DFT results

Task: estimate the HSE06 result for a (011)-oriented surface of orthorhombic CuGaTeS in No. 24 (S-terminated, with Ga beneath, from the bulk band edges).
Answer: electron affinity 4.35 eV